DFT results

r2SCAN meta-GGA run on Sc8AsP3Te3 in R-3m finished: Sc-3d N(EF) per eV per Sc atom = 0.81, As-4s N(EF) per eV per As atom = 0.003, As-4p N(EF) per eV per As atom = 0.031, P-3p N(EF) per eV per P atom = 0.050, Te-5s N(EF) per eV per Te atom = 0.003, Te-5p N(EF) per eV per Te atom = 0.080
r2SCAN meta-GGA run on Ti8WBi2 in C2/m finished: largest sphere-integrated spin magnetic moment = 0.87 μ_B
r2SCAN meta-GGA run on OPS₃Tl₃ in P6₃ finished: r2SCAN Eg w/o SOC = 2.08 eV
r2SCAN+rVV10 run on ordered Mg₀.₅Hg₀.₅Te in P3m1 (remark: elastically unstable) finished: density = 6.48 g/cm^3